{"formula": "H-covered Si(110)", "case": "reaction SiCl2(g) + H* → SiHCl2* (insertion in a surface bond) at a surface Si atom, 1.25 nm² cell", "xc": "r²SCAN+rVV10", "transition-state interatomic distance of the Si–Si bond made in the reaction [Å]": 2.35, "TS distance between the Si and H atoms that become bonded [Å]": 1.67, "TS bond length of the Si–H bond that is cleaved [Å]": 1.86, "lower bound on the imaginary vibrational wavenumber of the transition state [cm⁻¹]": 380}